DFT results

Crystal & Space group & Theory & Surface formation energy [J/m²] \\
\hline
Ca2Pb6Zn3(021) slab & #63 & r2SCAN & 0.47 \\